- Al2ZnHf (P4/mmm): r²SCAN ρ(300 K) for 8 nm × 8 nm wire from r2SCAN 23.4 uOhm cm